Crystal & Case & Functional & Remark & Result \\
\hline
nitrogen vacancy near the Al2O3/GaN(0001) interface & 6.2 Å into the GaN from interface 2 (N-face (000-1) GaN against Al2O3), site bonded to 4 Ga & HSE06 & one site in one model; this method missed its lab check & Fermi contact coupling of 69Ga at the atom carrying the most spin, charge state 0 968.4 MHz \\
single nitrogen vacancy near the interface of fully strained Al0.25Ga0.75N on (0001)-oriented GaN & 6.1 Å into the Al0.25Ga0.75N from interface 1, the Ga-face (0001) of GaN against Al0.25Ga0.75N, site bonded to 1 Al + 3 Ga & HSE06 & one site in one model; this method missed its lab check & Fermi contact coupling of 69Ga at the atom carrying the most spin, charge state +2 82.4 MHz \\